formula; symmetry; functional; remark; B_0 [GPa]
Fe3Ir; Pmmn; PBEsol; doubtful; 236
La2YLuO6; R3; PBEsol; -; 127
Mn3FeB4; Pm; PBEsol; -; 291
RhAu8; I4/mmm; MACE-MPA-0 (machine-learned potential); -; 142
ordered Cd0.2Hg0.2Zn0.6S; Pm; Stillinger-Weber (force field); -; 84
MnFe2Ni; R-3m; PBEsol; doubtful; 221
Fe2Pd2NiPt5; P1; PET-OMat-S (machine-learned potential); -; 91
ordered Al0.5In0.25Ga0.25P0.75Sb0.25; Amm2; SevenNet-0 (machine-learned potential); -; 63
ordered Al2Se1.5S1.5; Cm; HSE06+D3(BJ); -; 48
Y8ZnAl2; C2/m; PBEsol; -; 51
Ti6AlSnC2; Fm-3m; PBEsol; -; 163
Sn2Si5C; Pm; PET-OMat-S (machine-learned potential); -; 78
Ti2Ni-type Hf2Pt; -; PBEsol; -; 157
TiSi6C7; Imm2; PBEsol; -; 212
Mn4Fe8CoNi; C2; SevenNet-0 (machine-learned potential); -; 160
MnFe5Ni4; Pmmm; SevenNet-0 (machine-learned potential); -; 172
Sc3Ti3Zn7; R3m; MACE-MPA-0 (machine-learned potential); -; 84
MoRh6Ga; P4/mmm; r²SCAN; -; 265
WPd3Au; Cm; EAM (force field); -; 158
Ta5V2C7; R-3m; MACE-MPA-0 (machine-learned potential); -; 339
BeCd3Te2Se2; Cmm2; r²SCAN; -; 50
Fe9AlGa2; P-3m1; PBEsol; -; 186
Ta8Co3NiAl12; R-3m; EAM (force field); doubtful: it relaxed to a cell whose proportions differ from the given one's by over 8%; 126
ordered Mg0.5Zn0.5GaAlO4; Imm2; PBEsol; -; 189